PBEsol run on La2Pd3Zn6 (P-62m, No. 189), (10-10) surface, 13.2 Å film finished: calculated energy band gap = 0.00 eV
PBEsol run on CaAg2Zn2 (I4/mmm, No. 139), (100) surface, 4.2 Å film (remark: doubtful) finished: density of states N(E) averaged over approximately E_F ± 0.2 eV = 0.460 states/eV per atom
rVV10 run on BaAu4As2 (C2/m, No. 12), (100) surface, 12.0 Å film finished: density of states N(E) averaged over approximately E_F ± 0.2 eV = 0.261 states/eV per atom
r2SCAN run on Sc2Zr2Ag (I4/mmm), neutral Sc-on-Zr antisite, 25-atom cell finished: mean outward displacement of first-shell atoms from the defect site = 0.029 Å, max. displacement of host atoms = 0.037 Å
r2SCAN+SOC run on LaPtAs (P63/mmc, No. 194), point defect P_As, 1 in 12 (remark: doubtful: it includes the strain energy of another functional's geometry) finished: substitution energy E_sub = -0.24 eV
r2SCAN run on AgGaSTe (Cc) finished: electron effective mass m* = 0.12 m_0
HSE06 run on Ti5PdSb2 (I4/mcm, No. 140), (100) surface, 10.4 Å film finished: work function = 4.28 eV
PBEsol+DMFT run on CoNi5 (P-6m2, No. 187) finished: largest paramagnetic-state d-shell local moment at long times = 0.955 Bohr magnetons, maximum equal-time d-shell moment = 1.661 Bohr magnetons, effective mass enhancement = 2.265
PET-OMat-S (machine-learned potential) run on V2CuAu3 (Pm, No. 6) finished: Voigt–Reuss–Hill shear modulus = 38.95 GPa, polycrystalline Young's modulus (Hill) = 105.3 GPa, largest normal-mode wavenumber at the simulation cell's Brillouin-zone center = 207.8 cm^-1, VRH Poisson's ratio = 0.351, longitudinal sound speed in the polycrystalline material = 3.552 km/s, S-wave velocity of the polycrystalline material = 1.701 km/s
HSE06 run on AlMg2SbO6 (R3, No. 146) finished: E_f = -2.47 eV atom⁻¹
PBEsol run on Rh2CuAl3 (P4/mmm) finished: E_f = -0.81 eV atom⁻¹
r2SCAN+rVV10 run on keithconnite (Pd20Te7), point defect Ni_Pd (site 3 of 4), 1 in 20 finished: density of states N(E) averaged over approximately E_F ± 0.4 eV = 0.451 states/eV per atom
optPBE-vdW run on Ti5Sn4 (P63/mcm), neutral Sn vacancy (9-fold site), 36-atom cell finished: density of states N(E) averaged over approximately E_F ± 0.4 eV = 0.963 states/eV per atom
r2SCAN+rVV10 run on BaMgS2 (Pnma, No. 62), (001) surface, 6.9 Å film finished: EA = 3.44 eV
optB88-vdW run on Sr3Al2Ge4 (C2/m, No. 12), (110) surface, 11.8 Å film (remark: doubtful: it includes the strain energy of another functional's geometry) finished: specific surface energy = 0.83 J/m2
PET-OMat-S (machine-learned potential) run on Sc2Rh5P2 (P4/mmm), neutral Rh interstitial, 36-atom cell, from the pure elements finished: defect formation energy = 2.05 eV
PBEsol run on V5Ni (Cmmm, No. 65), (010) surface, 18.1 Å film finished: work function = 4.81 eV
MACE-MPA-0 (machine-learned potential) run on Sr6Te4SSe (C2/m) finished: Voigt–Reuss–Hill shear modulus = 22.24 GPa, polycrystalline Young's modulus (Hill) = 55.02 GPa, largest normal-mode wavenumber at the simulation cell's Brillouin-zone center = 164.3 cm^-1, mixing enthalpy with respect to C2/m Sr6S5Se and C2/m Sr6Te5Se = 19.43 meV atom⁻¹, VRH Poisson's ratio = 0.237, longitudinal sound speed in the polycrystalline material = 3.779 km/s
PET-OMat-S (machine-learned potential) run on Hf2MoRu (P4/mmm, No. 123) finished: volume per atom = 17.6 A^3/atom
HSE06 run on CaScPt2Al (I-4m2, No. 119) (remark: doubtful: it includes the strain energy of another functional's geometry) finished: E_f = -1.13 eV atom⁻¹
PBEsol run on Rb3RhF6 (P-1, No. 2), neutral point defect Vac_Rb (6-fold site), 30-atom cell, from the pure elements finished: defect formation energy = 3.20 eV
LDA run on Zr3Ti2Zn (P4/mmm), (110) surface, 8.6 Å film (remark: doubtful: it includes the strain energy of another functional's geometry) finished: specific surface energy = 1.72 J/m2
PBEsol run on ScTi2Ga4 (I4/mmm, No. 139), (101) surface, 16.6 Å film finished: specific surface energy = 1.62 J/m2
HISS run on Ir2NiO6 (P42/mnm, No. 136) finished: calculated energy band gap = 0.00 eV
r2SCAN run on ScAgGa (P-62m, No. 189), (10-10) surface, 19.2 Å film finished: work function = 3.92 eV
HSE06 run on CsTlO2 (C2/m) finished: cell length a = 3.533 Å, unit-cell parameter c = 20.12 Å, density ρ = 8.460 g/cm3, nearest-neighbor distance averaged over all atoms = 2.503 Å, mean nearest-neighbour (NN) distance of thallium for a coordination number of 6 = 2.335 Å
r2SCAN run on Hf2VCN2 (P3m1, No. 156), point defect Zr_Hf (next to 6 N), 1 in 8 (remark: doubtful: the cells may differ in a second way, such as a distortion that only some of them made, so their differences needn't come from the stated change) finished: cell length a = 3.169 Å, unit-cell parameter c = 7.556 Å, mean distance between the dopant and its 6 nearest neighbours = 2.243 Å, ΔV_atom/V_atom = 0.178 %
SevenNet-l3i5 (machine-learned potential) run on ordered In0.25Al0.75P0.5Sb0.5 (P3m1, No. 156), (11-20) surface, 6.3 Å film finished: specific surface energy = 0.52 J/m2
r2SCAN run on LaCuO3 (Ama2, No. 40) (remark: doubtful: two programs disagree under PBEsol) finished: directional harmonic mean hole mass ⟨1/m_h*⟩⁻¹ = 6.116 m_0
r2SCAN run on Mg2Rh5CoB2 (P4/mbm, No. 127), point defect Li_Mg, 1 in 8 finished: cell length a = 9.306 Å, unit-cell parameter c = 2.891 Å, mean distance between the dopant and its 15 nearest neighbours = 2.809 Å, ΔV_atom/V_atom = -0.498 %
r2SCAN run on SrCuGa2Al (I-4m2, No. 119), point defect Au_Cu, 1 in 5 finished: substitution energy E_sub = -0.78 eV
r2SCAN+D3(BJ) run on orthorhombic SiAs2 (Pbam), sheet, 1 layer finished: energy of cleavage = 0.34 J/m2